First-principles data

Calculations on the band of the antisymmetric deformation of SiH3 bonded to Ge (2 modes per cell) at the reacting site after the step SiH4(g) → SiH3* + H* (at two bonded surface atoms (bare Ge and bare Ge)) on Si(110) covered with hydrogen except at the reacting site (1.3 nm² cell) with rev-vdW-DF2 (remark: not checked against measurements; the product may have lower forms) yield an IR intensity per cell from the dynamic dipole normal to the surface of 3.1 km/mol.